Relaxed structures from a DFT study of Sb on Au's site at the 1/2⟨110⟩ 60° dislocation in Au (Fm-3m)

They can include metastable forms and reference structures, such as a clean host or a free molecule. Learned potentials proposed many of the starting structures, and made any amorphous part.

The defect in the dipole's cell (Au629Sb), relaxed in PBEsol with the first 420 atoms held:
630
Lattice="43.9403 0 -0.7218 1.2405 28.2963 0.7132 0 0 8.6613" pbc="T T T"
Au 20.598 1.246 -0.286
Au 22.343 3.484 -0.265
Au 42.462 10.467 -0.264
Au 44.093 12.923 -0.321
Au 29.203 5.614 -0.243
Au 34.266 5.583 -0.192
Au 24.117 5.735 -0.234
Au 30.933 7.942 -0.177
Au 25.957 8.037 -0.189
Au 40.888 8.031 -0.162
Au 37.557 10.347 -0.157
Au 39.202 12.779 -0.186
Au 41.219 1.049 -0.068
Au 39.33 5.637 -0.109
Au 35.922 7.942 -0.146
Au 32.637 10.303 -0.128
Au 27.719 10.375 -0.126
Au 42.842 3.41 -0.025
Au 24.541 12.894 -0.036
Au 21.354 15.452 0.074
Au 19.93 20.302 0.224
Au 3.418 10.666 0.269
Au 1.867 8.208 0.388
Au 1.799 15.387 0.369
Au 20.11 27.293 0.397
Au 0.494 5.775 0.713
Au 44.384 24.811 0.692
Au 2.457 1.239 0.805
Au 4.097 3.591 0.917
Au 7.662 1.351 1.085
Au 18.012 1.334 1.193
Au 12.848 1.4 1.218
Au 19.751 3.582 1.217
Au 26.666 5.664 1.198
Au 21.545 5.822 1.233
Au 5.761 5.899 1.224
Au 43.357 8.107 1.224
Au 40.011 10.398 1.245
Au 41.647 12.837 1.196
Au 43.294 15.285 1.17
Au 9.334 3.659 1.262
Au 14.542 3.7 1.284
Au 36.798 5.597 1.295
Au 16.305 5.97 1.303
Au 33.429 7.931 1.283
Au 28.44 7.978 1.257
Au 38.409 7.977 1.301
Au 23.492 8.119 1.263
Au 18.646 8.322 1.307
Au 30.175 10.324 1.317
Au 35.1 10.313 1.308
Au 25.274 10.454 1.323
Au 43.805 1.14 1.448
Au 40.27 3.332 1.357
Au 41.872 5.698 1.374
Au 11.007 5.981 1.366
Au 9.122 8.33 1.445
Au 13.89 8.419 1.369
Au 20.42 10.669 1.357
Au 15.572 10.831 1.417
Au 22.11 13.006 1.426
Au 10.721 10.801 1.496
Au 12.356 13.234 1.533
Au 17.24 13.196 1.471
Au 18.917 15.545 1.533
Au 4.005 22.616 1.545
Au 2.067 27.171 1.468
Au 5.866 10.718 1.619
Au 7.485 13.149 1.627
Au 9.132 15.587 1.625
Au 14.023 15.634 1.564
Au 20.619 17.889 1.6
Au 10.79 18.008 1.618
Au 15.715 18.008 1.606
Au 7.477 20.34 1.625
Au 12.456 20.394 1.639
Au 9.081 22.722 1.625
Au 5.604 24.982 1.56
Au 7.237 27.334 1.633
Au 4.296 8.295 1.67
Au 4.246 15.476 1.737
Au 5.88 17.917 1.686
Au 2.531 20.204 1.712
Au 17.445 20.357 1.665
Au 14.144 22.739 1.703
Au 19.211 22.674 1.725
Au 10.732 25.063 1.705
Au 0.971 10.565 1.813
Au 2.598 13.026 1.765
Au 0.98 17.745 1.847
Au 20.953 24.951 1.775
Au 15.841 25.058 1.786
Au 12.407 27.382 1.825
Au 17.54 27.356 1.858
Au 43.414 27.073 2.108
Au 1.488 3.501 2.22
Au 3.093 5.848 2.314
Au 5.052 1.319 2.366
Au 20.598 1.246 2.601
Au 10.262 1.38 2.627
Au 22.343 3.484 2.622
Au 6.723 3.623 2.591
Au 29.203 5.614 2.644
Au 42.462 10.467 2.623
Au 44.093 12.923 2.566
Au 44.024 20.101 2.555
Au 15.429 1.388 2.66
Au 11.938 3.695 2.737
Au 17.148 3.66 2.698
Au 34.266 5.583 2.695
Au 24.117 5.735 2.653
Au 18.942 5.908 2.709
Au 30.933 7.942 2.711
Au 35.922 7.942 2.741
Au 25.957 8.037 2.698
Au 40.888 8.031 2.725
Au 21.054 8.219 2.725
Au 37.557 10.347 2.73
Au 39.202 12.779 2.701
Au 41.219 1.049 2.819
Au 39.33 5.637 2.779
Au 8.383 5.939 2.796
Au 13.651 5.997 2.784
Au 11.514 8.386 2.846
Au 16.263 8.397 2.781
Au 32.637 10.303 2.759
Au 27.719 10.375 2.761
Au 22.843 10.556 2.78
Au 17.998 10.77 2.828
Au 42.842 3.41 2.863
Au 13.146 10.839 2.897
Au 24.541 12.894 2.851
Au 19.678 13.114 2.891
Au 14.798 13.238 2.943
Au 1.439 22.538 2.922
Au 3.031 24.902 2.941
Au 6.713 8.3 2.967
Au 8.297 10.752 2.992
Au 9.92 13.196 3.019
Au 21.354 15.452 2.961
Au 11.576 15.624 3.033
Au 16.472 15.608 2.99
Au 18.173 17.963 3.049
Au 6.548 22.679 3.028
Au 4.653 27.264 2.984
Au 5.044 13.1 3.134
Au 6.69 15.538 3.118
Au 8.333 17.971 3.086
Au 13.252 18.023 3.052
Au 4.998 20.283 3.091
Au 19.93 20.302 3.111
Au 9.963 20.378 3.069
Au 14.952 20.387 3.098
Au 11.613 22.74 3.112
Au 8.168 25.039 3.072
Au 3.418 10.666 3.156
Au 3.428 17.845 3.199
Au 16.676 22.719 3.165
Au 18.393 25.019 3.232
Au 13.289 25.069 3.204
Au 9.827 27.364 3.191
Au 1.867 8.208 3.275
Au 1.799 15.387 3.256
Au 20.11 27.293 3.284
Au 14.975 27.384 3.3
Au 0.494 5.775 3.6
Au 44.384 24.811 3.579
Au 2.457 1.239 3.692
Au 4.097 3.591 3.804
Au 7.662 1.351 3.972
Au 18.012 1.334 4.08
Au 12.848 1.4 4.105
Au 19.751 3.582 4.104
Au 9.334 3.659 4.149
Au 26.666 5.664 4.085
Au 21.545 5.822 4.12
Au 5.761 5.899 4.111
Au 28.44 7.978 4.144
Au 43.357 8.107 4.111
Au 40.011 10.398 4.132
Au 41.647 12.837 4.083
Au 43.294 15.285 4.057
Au 40.27 3.332 4.244
Au 14.542 3.7 4.171
Au 36.798 5.597 4.182
Au 16.305 5.97 4.191
Au 33.429 7.931 4.17
Au 38.409 7.977 4.188
Au 23.492 8.119 4.15
Au 18.646 8.322 4.194
Au 30.175 10.324 4.204
Au 35.1 10.313 4.195
Au 25.274 10.454 4.21
Au 20.42 10.669 4.245
Au 43.805 1.14 4.335
Au 41.872 5.698 4.261
Au 11.007 5.981 4.253
Au 9.122 8.33 4.332
Au 13.89 8.419 4.257
Au 15.572 10.831 4.304
Au 22.11 13.006 4.313
Au 10.721 10.801 4.383
Au 12.356 13.234 4.42
Au 17.24 13.196 4.358
Au 18.917 15.545 4.42
Au 4.005 22.616 4.433
Au 5.604 24.982 4.447
Au 2.067 27.171 4.355
Au 5.866 10.718 4.506
Au 7.485 13.149 4.514
Au 9.132 15.587 4.512
Au 14.023 15.634 4.451
Au 20.619 17.889 4.487
Au 10.79 18.008 4.505
Au 15.715 18.008 4.493
Au 7.477 20.34 4.512
Au 12.456 20.394 4.526
Au 9.081 22.722 4.512
Au 7.237 27.334 4.52
Au 4.296 8.295 4.557
Au 4.246 15.476 4.624
Au 5.88 17.917 4.573
Au 2.531 20.204 4.599
Au 17.445 20.357 4.552
Au 14.144 22.739 4.59
Au 19.211 22.674 4.612
Au 10.732 25.063 4.592
Au 0.971 10.565 4.7
Au 2.598 13.026 4.652
Au 0.98 17.745 4.734
Au 20.953 24.951 4.662
Au 15.841 25.058 4.673
Au 12.407 27.382 4.712
Au 17.54 27.356 4.746
Au 43.414 27.073 4.996
Au 1.488 3.501 5.107
Au 3.093 5.848 5.201
Au 5.052 1.319 5.253
Au 44.024 20.101 5.442
Au 20.598 1.246 5.488
Au 10.262 1.38 5.514
Au 15.429 1.388 5.547
Au 22.343 3.484 5.51
Au 6.723 3.623 5.478
Au 29.203 5.614 5.531
Au 24.117 5.735 5.54
Au 42.462 10.467 5.51
Au 44.093 12.923 5.453
Au 11.938 3.695 5.624
Au 17.148 3.66 5.586
Au 34.266 5.583 5.582
Au 18.942 5.908 5.596
Au 30.933 7.942 5.598
Au 35.922 7.942 5.628
Au 25.957 8.037 5.586
Au 40.888 8.031 5.612
Au 21.054 8.219 5.612
Au 32.637 10.303 5.647
Au 37.557 10.347 5.617
Au 27.719 10.375 5.648
Au 39.202 12.779 5.588
Au 41.219 1.049 5.706
Au 39.33 5.637 5.666
Au 8.383 5.94 5.683
Au 13.651 5.997 5.671
Au 11.514 8.386 5.733
Au 16.263 8.397 5.668
Au 22.843 10.556 5.667
Au 17.998 10.77 5.715
Au 24.541 12.894 5.738
Au 42.842 3.41 5.75
Au 13.145 10.839 5.784
Au 19.678 13.114 5.778
Au 14.798 13.238 5.83
Au 21.354 15.452 5.848
Au 1.439 22.538 5.809
Au 3.031 24.902 5.828
Au 6.713 8.3 5.855
Au 8.297 10.752 5.879
Au 9.92 13.196 5.906
Au 11.576 15.624 5.92
Au 16.472 15.608 5.877
Au 13.252 18.023 5.939
Au 18.173 17.963 5.936
Au 6.548 22.679 5.916
Au 4.653 27.264 5.871
Au 3.418 10.666 6.043
Au 5.044 13.1 6.021
Au 6.69 15.538 6.005
Au 8.333 17.971 5.973
Au 4.998 20.283 5.978
Au 19.93 20.302 5.998
Au 9.963 20.378 5.956
Au 14.952 20.387 5.985
Au 11.613 22.74 5.999
Au 8.168 25.039 5.959
Au 1.799 15.387 6.143
Au 3.428 17.845 6.086
Au 16.676 22.719 6.052
Au 18.393 25.019 6.119
Au 13.289 25.069 6.091
Au 9.827 27.364 6.078
Au 1.867 8.208 6.162
Au 20.11 27.293 6.171
Au 14.975 27.384 6.187
Au 0.494 5.775 6.487
Au 44.384 24.811 6.466
Au 2.457 1.239 6.579
Au 4.097 3.591 6.692
Au 7.662 1.351 6.859
Au 43.294 15.285 6.944
Au 18.012 1.334 6.968
Au 12.848 1.4 6.992
Au 19.751 3.582 6.991
Au 9.334 3.659 7.037
Au 26.666 5.664 6.973
Au 21.545 5.822 7.007
Au 5.761 5.899 6.998
Au 28.44 7.978 7.031
Au 23.492 8.119 7.038
Au 43.357 8.107 6.999
Au 40.011 10.398 7.019
Au 41.647 12.837 6.971
Au 40.27 3.332 7.131
Au 14.542 3.7 7.058
Au 36.798 5.597 7.069
Au 41.872 5.698 7.149
Au 11.007 5.981 7.14
Au 16.305 5.97 7.078
Au 33.429 7.931 7.057
Au 38.409 7.977 7.075
Au 18.646 8.322 7.081
Au 13.89 8.419 7.144
Au 30.175 10.324 7.091
Au 35.1 10.313 7.083
Au 25.274 10.454 7.098
Au 20.42 10.669 7.131
Au 43.805 1.14 7.223
Au 9.122 8.33 7.219
Au 15.572 10.831 7.191
Au 22.11 13.006 7.2
Au 17.24 13.196 7.245
Au 2.067 27.171 7.242
Au 10.721 10.801 7.27
Au 12.356 13.234 7.307
Au 18.917 15.545 7.307
Au 14.023 15.634 7.338
Au 4.005 22.616 7.32
Au 5.604 24.982 7.334
Au 4.296 8.295 7.444
Au 5.866 10.718 7.393
Au 7.485 13.149 7.402
Au 9.132 15.587 7.399
Au 20.619 17.889 7.374
Au 10.79 18.008 7.392
Au 15.715 18.008 7.38
Au 7.477 20.34 7.399
Au 12.456 20.394 7.413
Au 17.445 20.357 7.439
Au 9.081 22.722 7.399
Au 7.237 27.334 7.407
Au 2.598 13.026 7.539
Au 4.246 15.476 7.511
Au 5.88 17.917 7.461
Au 2.531 20.204 7.486
Au 14.144 22.739 7.477
Au 19.211 22.674 7.499
Au 20.953 24.951 7.549
Au 10.732 25.063 7.479
Au 0.971 10.565 7.586
Au 0.98 17.745 7.621
Au 15.841 25.058 7.56
Au 12.407 27.382 7.599
Au 17.54 27.356 7.633
Au 43.414 27.073 7.883
Au 1.488 3.502 7.994
Au 5.052 1.319 8.14
Au 3.093 5.848 8.088
Au 44.024 20.101 8.33
Au 10.262 1.38 8.401
Au 15.429 1.388 8.434
Au 6.723 3.623 8.365
Au 11.938 3.695 8.511
Au 17.148 3.66 8.472
Au 18.942 5.908 8.483
Au 21.054 8.219 8.499
Au 8.383 5.939 8.569
Au 13.651 5.997 8.558
Au 11.514 8.386 8.62
Au 16.263 8.397 8.555
Au 22.843 10.556 8.554
Au 17.998 10.77 8.602
Au 6.713 8.3 8.741
Au 13.146 10.839 8.671
Au 19.678 13.114 8.665
Au 14.798 13.238 8.717
Au 1.439 22.538 8.695
Au 3.031 24.902 8.715
Au 8.297 10.752 8.766
Au 9.92 13.196 8.793
Au 11.576 15.624 8.807
Au 16.472 15.608 8.764
Au 13.252 18.023 8.826
Au 18.173 17.963 8.823
Au 9.963 20.378 8.843
Au 6.548 22.679 8.802
Au 8.168 25.039 8.846
Au 4.653 27.264 8.757
Au 5.044 13.1 8.908
Au 6.69 15.538 8.892
Au 8.333 17.971 8.86
Au 4.998 20.283 8.865
Au 14.952 20.387 8.872
Au 11.613 22.74 8.886
Au 16.676 22.719 8.939
Au 3.428 17.845 8.973
Au 18.393 25.019 9.006
Au 13.289 25.069 8.977
Au 9.827 27.364 8.965
Au 14.975 27.384 9.074
Au 30.901 0.94 -0.371
Au 25.761 1.056 -0.356
Au 36.048 0.967 -0.27
Au 27.485 3.32 -0.307
Au 32.588 3.254 -0.28
Au 37.706 3.285 -0.154
Au 40.849 15.212 -0.201
Au 42.474 17.645 -0.221
Au 29.42 12.725 -0.065
Au 34.318 12.693 -0.105
Au 35.976 15.118 -0.09
Au 37.6 17.563 -0.065
Au 31.094 15.082 -0.016
Au 26.215 15.227 0.034
Au 32.755 17.46 0.028
Au 39.192 20.008 -0.043
Au 27.894 17.565 0.096
Au 23.052 17.788 0.143
Au 29.622 19.922 0.144
Au 34.4 19.904 0.071
Au 37.556 22.384 0.131
Au 24.834 20.122 0.2
Sb 32.312 22.345 0.155
Au 26.874 22.433 0.221
Au 34.009 24.643 0.188
Au 28.69 24.684 0.236
Au 21.751 22.605 0.272
Au 39.178 24.709 0.338
Au 23.519 24.865 0.306
Au 30.436 26.95 0.271
Au 35.631 26.957 0.3
Au 25.266 27.107 0.329
Au 40.826 27.011 0.548
Au 42.778 22.47 0.576
Au 33.463 0.935 1.101
Au 28.334 0.985 1.068
Au 23.181 1.148 1.119
Au 30.039 3.273 1.141
Au 35.141 3.259 1.215
Au 24.92 3.394 1.151
Au 31.736 5.587 1.22
Au 38.636 0.994 1.286
Au 36.762 12.731 1.304
Au 38.41 15.166 1.303
Au 40.03 17.594 1.312
Au 41.601 20.019 1.266
Au 31.869 12.688 1.362
Au 26.976 12.795 1.393
Au 33.539 15.077 1.395
Au 35.18 17.508 1.433
Au 28.652 15.137 1.455
Au 23.785 15.341 1.499
Au 30.321 17.487 1.508
Au 36.786 19.984 1.478
Au 25.476 17.676 1.567
Au 32 19.859 1.563
Au 27.245 20.023 1.621
Au 34.978 22.344 1.565
Au 29.465 22.364 1.64
Au 22.394 20.22 1.66
Au 40.135 22.418 1.704
Au 24.304 22.52 1.694
Au 31.276 24.641 1.669
Au 36.585 24.681 1.676
Au 26.099 24.771 1.715
Au 33.019 26.908 1.706
Au 27.85 27.017 1.737
Au 38.222 26.984 1.846
Au 22.684 27.205 1.81
Au 41.777 24.734 1.986
Au 30.9 0.938 2.514
Au 25.76 1.057 2.53
Au 36.037 0.954 2.619
Au 27.485 3.322 2.579
Au 32.588 3.253 2.608
Au 37.702 3.281 2.734
Au 40.849 15.212 2.686
Au 42.475 17.645 2.666
Au 29.42 12.725 2.823
Au 34.318 12.693 2.782
Au 35.976 15.12 2.798
Au 37.602 17.564 2.823
Au 39.187 20.012 2.847
Au 31.095 15.084 2.872
Au 26.216 15.23 2.921
Au 32.757 17.462 2.919
Au 27.898 17.571 2.984
Au 23.052 17.787 3.031
Au 29.632 19.939 3.034
Au 34.382 19.941 2.955
Au 37.531 22.382 3.027
Au 24.834 20.124 3.088
Au 32.165 22.319 3.058
Au 26.875 22.435 3.114
Au 33.919 24.606 3.072
Au 28.682 24.691 3.13
Au 21.75 22.604 3.158
Au 39.161 24.704 3.228
Au 23.517 24.865 3.193
Au 35.598 26.929 3.189
Au 30.426 26.96 3.164
Au 25.264 27.108 3.215
Au 40.817 27.007 3.436
Au 42.778 22.469 3.462
Au 33.46 0.931 3.987
Au 28.33 0.991 3.958
Au 23.181 1.148 4.007
Au 30.04 3.272 4.027
Au 24.92 3.393 4.038
Au 35.139 3.257 4.102
Au 31.736 5.588 4.107
Au 38.627 0.986 4.171
Au 31.869 12.69 4.249
Au 36.762 12.73 4.191
Au 38.41 15.167 4.19
Au 40.031 17.594 4.198
Au 41.601 20.019 4.152
Au 26.976 12.795 4.279
Au 28.652 15.141 4.342
Au 33.542 15.075 4.281
Au 35.179 17.525 4.316
Au 23.785 15.34 4.386
Au 30.322 17.495 4.395
Au 32.01 19.877 4.441
Au 36.772 19.993 4.364
Au 34.873 22.339 4.437
Au 25.477 17.675 4.453
Au 27.246 20.022 4.506
Au 22.394 20.22 4.548
Au 29.506 22.37 4.519
Au 31.295 24.634 4.538
Au 40.134 22.418 4.587
Au 24.3 22.521 4.582
Au 36.534 24.655 4.557
Au 26.094 24.773 4.602
Au 33.014 26.91 4.597
Au 27.844 27.022 4.626
Au 38.198 26.967 4.731
Au 22.684 27.205 4.697
Au 41.779 24.733 4.871
Au 30.898 0.937 5.403
Au 25.76 1.056 5.42
Au 36.034 0.952 5.504
Au 27.484 3.321 5.469
Au 32.586 3.253 5.494
Au 37.701 3.28 5.619
Au 40.849 15.212 5.573
Au 42.475 17.645 5.553
Au 29.419 12.725 5.709
Au 34.319 12.693 5.67
Au 35.976 15.122 5.682
Au 37.601 17.565 5.708
Au 39.187 20.01 5.729
Au 31.094 15.085 5.757
Au 26.216 15.229 5.808
Au 32.758 17.46 5.796
Au 27.898 17.571 5.87
Au 23.053 17.787 5.918
Au 29.631 19.941 5.918
Au 34.385 19.941 5.854
Au 32.184 22.316 5.894
Au 37.538 22.381 5.898
Au 24.834 20.124 5.974
Au 26.874 22.435 5.99
Au 21.75 22.604 6.047
Au 33.92 24.605 5.963
Au 28.682 24.691 6.005
Au 30.427 26.955 6.041
Au 39.172 24.703 6.109
Au 23.518 24.865 6.081
Au 35.594 26.927 6.076
Au 25.264 27.107 6.104
Au 42.778 22.469 6.349
Au 40.822 27.008 6.32
Au 28.334 0.983 6.845
Au 33.458 0.936 6.873
Au 23.181 1.148 6.894
Au 30.039 3.272 6.915
Au 24.921 3.393 6.926
Au 35.138 3.258 6.987
Au 31.735 5.588 6.994
Au 41.601 20.017 7.038
Au 38.637 0.994 7.057
Au 31.869 12.689 7.135
Au 36.761 12.731 7.078
Au 38.409 15.167 7.077
Au 40.03 17.594 7.085
Au 26.976 12.794 7.166
Au 28.65 15.138 7.228
Au 33.539 15.077 7.169
Au 35.18 17.51 7.199
Au 36.787 19.984 7.25
Au 23.785 15.341 7.273
Au 30.32 17.489 7.282
Au 25.477 17.677 7.34
Au 32.006 19.855 7.312
Au 34.973 22.34 7.309
Au 27.244 20.024 7.391
Au 22.394 20.22 7.434
Au 29.469 22.364 7.398
Au 31.282 24.63 7.41
Au 36.587 24.676 7.438
Au 40.142 22.418 7.475
Au 24.305 22.52 7.469
Au 26.099 24.771 7.489
Au 33.016 26.906 7.486
Au 27.85 27.015 7.514
Au 38.224 26.983 7.615
Au 22.684 27.205 7.584
Au 41.782 24.734 7.759
